Simulation summary

According to DFT-HSE06, Cr on Hf's site in monoclinic HfO2 (P21/c) (in its lowest form at each charge) (remark: the supercell may bias an open shell's anisotropy; not checked against measurements) has a lowest eigenvalue of the elastic dipole tensor in charge state -2, with the Fermi level at the VBM (positive for lattice expansion) of -0.3 eV, an intermediate principal double-force moment of the defect (elastic dipole, positive = expansive), charge -2, Fermi level at the top of the valence band of 5.3 eV and a P1 in the -2 charge state for EF = Ev (elastic dipole principal values ordered P1 ≥ P2 ≥ P3, positive for dilatation of the crystal) of 11.3 eV. At the DFT-r2SCAN level, the complex formed by a B substitutional on C and F at an interstitial site (B(C)–F(i)) in 4H-SiC (lowest formation energy configuration for each q) (remark: not checked against measurements) shows a lowest eigenvalue of the elastic dipole tensor in charge state +2, with the Fermi level at the VBM (positive for lattice expansion) of 5.8 eV, an intermediate principal double-force moment of the defect (elastic dipole, positive = expansive), charge +2, Fermi level at the top of the valence band of 22.6 eV and a P1 in the +2 charge state for EF = Ev (elastic dipole principal values ordered P1 ≥ P2 ≥ P3, positive for dilatation of the crystal) of 29.6 eV. At the DD-r²SCAN level, the complex formed by As on a lattice site and Zn on a lattice site (As(Si)–Zn(Si)) in Si (lowest formation energy configuration for each q) shows a lowest eigenvalue of the elastic dipole tensor in charge state 0 (positive for lattice expansion) of -2.3 eV, a P2 (q = 0), elastic dipole tensor eigenvalue with P1 ≤ P2 ≤ P3 (positive for expansion) of 4.8 eV and a highest principal component of the elastic dipole tensor, P_max (charge state 0, positive for expansion of the host) of 4.8 eV.